{"compound": "one CH4 molecule on free-standing graphene with a hexagonal pore made by removing one C6 ring", "system": "in its physisorption well", "method": "HSE06-D3(BJ) on r²SCAN+rVV10 geometries", "remark": "the molecule can also react with the sheet", "maximum magnitude of an atomic moment opposed to the main moment, PAW-sphere integrated [Bohr magnetons]": 0.58, "magnitude of the largest atomic moment in its PAW sphere [Bohr magnetons]": 0.58}